| Formula | Case | Theory | Remark | Result |
|---|---|---|---|---|
| AlGaN₂(0001̄)–Pt₃Sn interface | - | r2SCAN with HSE06 band edges | this method failed its lab check | electron barrier 2.61 eV; hole barrier 1.58 eV |
| Ge(001)–YPt₂ interface | - | DFT-r2SCAN | - | interface energy 0.31 J/m² |
| O as an interstitial at the interface of C49-TiSi2(010) on Si(001) | 1.69×10¹⁴ per cm² | DFT-HSE06 | another sort of site lies lower; an idealized interface; the same calculation in r2SCAN failed its lab check | shift of the electron barrier (doped less clean) 0.25 eV |
| HoAs(100)/P(010) | - | r2SCAN+rVV10 with HSE06 band edges | this method failed a lab check: a barrier's change between two metals on one substrate; 4f levels left out | electron barrier 0.10 eV; hole barrier 0.29 eV |